First-principles data

According to PBEsol on r2SCAN geometries, one impact of a neutral 25 eV Kr atom on clean Si(100)-p(2×2) asymmetric-dimer surface after addition of 10.2 Cl/nm² (incident along the normal, on a line that passes 1.55 Å from Cl 0.7 Å below the top and 1.81 Å from Cl 1.9 Å below the top, slab at 0 K, at the moment of the greatest force on the projectile) (remark: not checked against measurements; one trajectory, not a mean) has a potential energy with respect to the substrate at rest and the projectile at infinite separation of 4.24 eV.